When Au3 Yb5 [I4/mcm] is calculated with r²SCAN, the states at the Fermi level is 0.88 per eV per atom.
We ran r²SCAN on Cu1 Hf1 Rh1 [Cmcm] and found that its states at the Fermi level is 0.62 per eV per atom.
We ran r²SCAN on Al8 Hf1 Sc3 [P3m1] and found that its states at the Fermi level is 0.47 per eV per atom.
When As1 Zr2 [P-62m] is calculated with r²SCAN, the states at the Fermi level is 0.73 per eV per atom.
When LaYMg2 [P4/mmm] is calculated with r²SCAN, the states at the Fermi level is 1.13 per eV per atom.
We ran r²SCAN on Au1 Fe3 Pd6 [P2_1/m] and found that its states at the Fermi level is 0.52 per eV per atom.
When Al4 Ti5 W1 [P4/mmm] is calculated with r²SCAN, the states at the Fermi level is 0.52 per eV per atom.
When Ag3Au4Sn [I4/mmm] is calculated with r²SCAN, the states at the Fermi level is 0.25 per eV per atom.